Simulation summary

When the (112̄0) surface of GaZr₂N in R3m (4.8 Å film) is calculated with SevenNet-l3i5 (machine-learned potential), the surface energy σ is 1.4 J/m^2.

We ran HSE06 on the (100) surface of LaO2 in P-1 (8.8 Å film) (remark: doubtful: it includes the strain energy of another functional's geometry) and found that its surface energy σ is 0.5 J/m^2.

When the (101̄0) surface of AuZr₃Hf₃Sb₂ in P6̄2m (13.3 Å film) is calculated with r2SCAN, the surface energy σ is 1.8 J/m^2.

When the (100) surface of BaSr2O3 in Immm (7.4 Å film) is calculated with r²SCAN+D4, the surface energy σ is 1.1 J/m^2.

When the (0 0 1) surface of CuNaF₃ in Pnma (5.4 Å film) is calculated with r²SCAN+D4, the surface energy σ is 0.4 J/m^2.

We ran PET-OMat-S (machine-learned potential) on the (1 0 0) surface of SnCdPbTe₃ in Imm2 (8.8 Å film) and found that its surface energy σ is 0.2 J/m^2.

When the (1 1 0) surface of NbTi in Pm3̄m (9.1 Å film) is calculated with r2SCAN, the surface energy σ is 2.0 J/m^2.

We ran PET-OMat-S (machine-learned potential) on the (1 0 1) surface of Cu₄Ni₂Ca in I4/mmm (11.3 Å film) and found that its surface energy σ is 1.5 J/m^2.

We ran HSE06 on the (1 1 0) surface of BiAlNi₂Ti₂ in I4̄2d (8.3 Å film) (remark: doubtful: it includes the strain energy of another functional's geometry) and found that its surface energy σ is 1.8 J/m^2.

We ran r²SCAN+D3(BJ)-ATM on the (1 0 0) surface of In₂AgAsSe₂ in I4̄m2 (10.7 Å film) and found that its surface energy σ is 0.6 J/m^2.

When the (112̄0) surface of Ni₅Fe₂ in R3̄m (6.1 Å film) is calculated with MACE-MPA-0 (machine-learned potential), the surface energy σ is 2.6 J/m^2.

We ran rigid-ion Morse (force field) on the (0 0 1) surface of ZnCaO₂ in Pnma (10.7 Å film) and found that its surface energy σ is 1.7 J/m^2.

When the (1 0 0) surface of RhRuCaC₂ in I4̄m2 (14.8 Å film) is calculated with HSE06 (remark: doubtful: it includes the strain energy of another functional's geometry), the surface energy σ is 1.3 J/m^2.

When the (1 0 0) surface of NiNdSb₂ in P4/nmm (4.3 Å film) is calculated with PBEsol, the surface energy σ is 0.9 J/m^2.

We ran PBEsol on the (1 1 0) surface of Pb₂SSe in I4₁/amd (4.2 Å film) and found that its surface energy σ is 0.3 J/m^2.

When the (010) surface of Ga3Al2N2P3 in Cm (5.3 Å film) is calculated with HSE06, the surface energy σ is 1.0 J/m^2.